Simulation summary

formula; space group; system; method; result
CsH2P; Cm; -; r2SCAN; volume 23 Å3/atom
zinc cyanamide (ZnCN2); I-42d, #122; at 6 GPa; MACE-MPA-0 (machine-learned potential); lowest Γ-point phonon frequency excluding acoustic modes (imaginary reported as negative) 40.57 1/cm